Simulation summary

## 41.4HfO2·40.2TiO2·18.3Sc2O3 glass
r²SCAN+rVV10 results
remark: a learned potential made the glass
mean Born charge (Hf): 5.16 e
mean Born charge (O): -2.54 e
mean Born charge (Sc): 3.98 e
mean Born charge (Ti): 4.81 e

## 55.5SiO2·39.8ZnO·4.7B2O3 glass
r²SCAN+rVV10 results
remark: a learned potential made the glass
mean Born charge (B): 2.22 e
mean Born charge (O): -1.68 e
mean Born charge (Si): 3.18 e
mean Born charge (Zn): 2.00 e